Simulation summary

| Crystal | Case | Method | Remark | Initial-state Ga 1s core-level shift (CLS) from the mean Ga binding energy in the defect-free film [eV] | Defect-induced initial-state shift in the Ga 1s binding energy of the same atom [eV] |
|---|---|---|---|---|---|
| amorphous InGaZnO$_4$ with a low mass density of 5.53 g cm⁻³ | Ga atom (bonded to 4 O; 3.88 Å from the defect) at an O vacancy holding one H (charge +1; as H on metal; the missing O was bonded to 2 In and 1 Ga; nearest metals Ga at 2.0 Å, In at 2.1 Å, In at 2.7 Å, Ga at 3.0 Å and Zn at 3.3 Å) | r²SCAN | not checked against measurements; a learned potential made the glass; without the cell's charged background, about 0.2 eV higher per unit of positive charge; with the core hole its sign may differ | -0.34 | 0.01 |